First-principles data

HSE06 run on WAl3 (C2/m), Zr substituting for W (11-fold site), 25% Zr finished: density of states within about 0.4 eV of the Fermi level = 0.260 states/eV per atom
r2SCAN run on Hf6ZrC3N4 (C2/m), V_C[0] (site 1 of 2), 42-atom simulation cell finished: density of states within about 0.4 eV of the Fermi level = 0.221 states/eV per atom
r2SCAN run on Ta2AgAl3 (P63/mmc) finished: density of states within about 0.4 eV of the Fermi level = 0.250 states/eV per atom
PBEsol run on L13 Pt3Cu, V_Pt[0] (next to 4 Cu and 8 Pt), 32-atom simulation cell finished: density of states within about 0.4 eV of the Fermi level = 0.990 states/eV per atom
PBEsol run on ordered TiTa0.5Nb1.5 (P-1) finished: density of states within about 0.4 eV of the Fermi level = 1.461 states/eV per atom, shear modulus (Hill average) = 39.74 GPa, Young's modulus (Hill average) = 110.1 GPa, Poisson's ratio (Hill average) = 0.386, longitudinal speed of sound in a polycrystal = 4.885 km/s, transverse speed of sound in a polycrystal = 2.107 km/s
PBEsol run on HfNbTi2O8 (Pmm2) finished: density of states within about 0.4 eV of the Fermi level = 0.331 states/eV per atom
rSCAN run on Sr3MgP (Pm-3m) finished: density of states within about 0.4 eV of the Fermi level = 0.830 states/eV per atom
HSE06 run on Au2In (Cmc21), Cd_In, 1 out of 12 finished: density of states within about 0.4 eV of the Fermi level = 0.244 states/eV per atom
r2SCAN run on MnFe4Pt4Ni (P4mm), Ru_Fe (site 2 of 4), 25% Ru substitution (remark: not the ground state; doubtful) finished: density of states within about 0.4 eV of the Fermi level = 0.727 states/eV per atom, spin polarisation near the Fermi level = -40.60 %, net spin moment of the cell = 13.78 μB, largest spin moment on one atom = 3.879 μB
r²SCAN+SOC run on NdCoSi3 (I4mm), Ce_Nd, 1 out of 5 (remark: doubtful: the cells may be in different spin or electronic states, so their differences needn't come from the stated change) finished: density of states within about 0.4 eV of the Fermi level = 0.527 states/eV per atom, net spin moment of the cell = 11.93 μB, largest spin moment on one atom = 2.745 μB, largest orbital moment on one atom, in size = 0.593 μB
PBEsol run on WTiO4 (I41md) finished: density of states within about 0.4 eV of the Fermi level = 0.510 states/eV per atom, shear modulus (Hill average) = 103.1 GPa, Young's modulus (Hill average) = 272.2 GPa, elastic constant C11 = 529.5 GPa, elastic constant C12 = 52.20 GPa, elastic constant C13 = 188.3 GPa
r²SCAN+rVV10 run on RuCo2CuAl4 (C2/m), Ir substituting for Co, 1 in 8 finished: density of states within about 0.4 eV of the Fermi level = 0.341 states/eV per atom
rev-vdW-DF2 run on ordered Bi3Te3.5S0.5 (Cm) finished: density of states within about 0.4 eV of the Fermi level = 0.436 states/eV per atom
HSE06 run on RuCoNiAl3 (P4mm), Pb substituting for Al (next to 6 Al, 4 Co and 4 Ni), 1 in 12 finished: density of states within about 0.4 eV of the Fermi level = 0.270 states/eV per atom, spin polarisation near the Fermi level = 3.32 %, net spin moment of the cell = 3.799 μB, largest spin moment on one atom = 1.319 μB
r²SCAN+SOC run on Zr5BSn3 (P63/mcm), Bi_Sn, 1 out of 12 finished: density of states within about 0.4 eV of the Fermi level = 0.566 states/eV per atom
TM run on Cu (Fm-3m), Co substituting for Cu, 12.5% Co finished: density of states within about 0.4 eV of the Fermi level = 0.456 states/eV per atom, spin polarisation near the Fermi level = -31.21 %, net spin moment of the cell = 1.5 μB, largest spin moment on one atom = 1.589 μB
PBEsol run on Co5RhNi5 (P1) finished: density of states within about 0.4 eV of the Fermi level = 1.203 states/eV per atom, spin polarisation near the Fermi level = -53.03 %, largest spin moment on one atom = 1.760 μB, energy of mixing from Rh6Ni5 and Co6Ni5 in the P-1 structure = 6.362 meV/atom
PBEsol run on Nb2Cu3Al (P63/mmc) finished: density of states within about 0.4 eV of the Fermi level = 1.108 states/eV per atom, spin polarisation near the Fermi level = -11.56 %, largest spin moment on one atom = 0.277 μB
r²SCAN+SOC run on A15 Nb3Al, Au_Al, 1 out of 8 finished: density of states within about 0.4 eV of the Fermi level = 1.125 states/eV per atom
HISS run on La2AuGa7 (P-4m2), Ag_Au, 1 out of 4 finished: density of states within about 0.4 eV of the Fermi level = 0.207 states/eV per atom
r2SCAN run on LaLu3Ni4Sn2 (Amm2) finished: density of states within about 0.4 eV of the Fermi level = 0.580 states/eV per atom, energy of mixing from La2Ni2Sn and Lu2Ni2Sn in the P4/mbm structure = 20.75 meV/atom
HSE06 run on Ti2TaZn6 (P6/mmm) finished: density of states within about 0.4 eV of the Fermi level = 0.466 states/eV per atom
optB88-vdW run on La2Ir3CuAl4 (C222) finished: density of states within about 0.4 eV of the Fermi level = 0.683 states/eV per atom
optB88-vdW run on Zr2TiSi2 (P4/mbm), Sc_Ti, 1 out of 6 finished: density of states within about 0.4 eV of the Fermi level = 0.847 states/eV per atom
r²SCAN+SOC run on NbPt9Ga2 (P4/mmm), Ge_Ga, 1 out of 4 finished: density of states within about 0.4 eV of the Fermi level = 0.382 states/eV per atom
PBEsol run on Ba5Ge2Bi (I4/mcm), V_Ba[0] (8-fold site), 32-atom simulation cell finished: density of states within about 0.4 eV of the Fermi level = 0.544 states/eV per atom
r2SCAN run on Ta8Ge5 (R-3m) finished: density of states within about 0.4 eV of the Fermi level = 0.541 states/eV per atom
TM run on CaY2HfP4 (P2/m), Nb_Hf, 1 out of 4 finished: density of states within about 0.4 eV of the Fermi level = 0.187 states/eV per atom
PBEsol run on CeLaO2 (R-3m) finished: density of states within about 0.4 eV of the Fermi level = 0.644 states/eV per atom
PBEsol run on ZrCoPt2 (P4/mmm), V_Zr[0], 32-atom simulation cell finished: density of states within about 0.4 eV of the Fermi level = 0.801 states/eV per atom, spin polarisation near the Fermi level = -57.23 %, net spin moment of the cell = 9.132 μB, largest spin moment on one atom = 1.367 μB
AM05 run on Hf6Ir5Rh (P-1), Ir_Hf[0] (site 1 of 3), 24-atom simulation cell finished: density of states within about 0.4 eV of the Fermi level = 0.521 states/eV per atom
r2SCAN run on MgIrZn (Imma) finished: density of states within about 0.4 eV of the Fermi level = 0.518 states/eV per atom